DFT results

PBEsol gives RhRuCa2Ge2 (P-4m2) (in the Sr2RuRhGe2 lattice) a density of states within about 0.2 eV of the Fermi energy of 0.611 states/eV per atom, an isotropically averaged Drude plasma energy of 2.884 eV, an intraband plasma energy for polarisation parallel to the basal plane of 2.869 eV, a c-axis Drude plasma frequency of 2.914 eV, a direction-averaged ρλ of 20.19 10⁻¹⁶ Ω m² and an in-plane ρλ product of 20.76 10⁻¹⁶ Ω m².
HSE06 gives YCoAl2 (Cmcm) (on the lattice of YCoIn2) (remark: without LO-TO splitting) a maximum zone-center phonon frequency (no LO-TO splitting) of 283 cm^-1.